Calculated properties

## MnFe₂B (I-4, #82), (100) surface, 8.3 Å film
DFT (PBEsol) results
remark: doubtful
surface energy γ: 3.34 J/m2

## Ta₁₁W (Cmmm, #65), (010) surface, 6.9 Å film
r2SCAN meta-GGA results
surface energy γ: 2.63 J/m2